{"formula": "In2GaAl2P5", "sg": "I-4m2", "xc": "DFT (PBEsol)", "remark": "without LO-TO splitting", "highest-frequency Γ mode without LO–TO splitting [cm-1]": 434}
{"formula": "C1 Si1 V1 W1", "sg": "Pmm2, No. 25", "xc": "DFT (PBEsol)", "remark": "without LO-TO splitting", "highest-frequency Γ mode without LO–TO splitting [cm-1]": 701}
{"formula": "Cu1 Ga2 Ru1", "sg": "P4/mmm, No. 123", "xc": "PET-MAD-S 1.6 (machine-learned potential)", "remark": "without LO-TO splitting", "highest-frequency Γ mode without LO–TO splitting [cm-1]": 239}
{"formula": "Mo", "sg": "Pm-3n", "xc": "PET-OMAD-S (machine-learned potential)", "remark": "without LO-TO splitting", "highest-frequency Γ mode without LO–TO splitting [cm-1]": 257}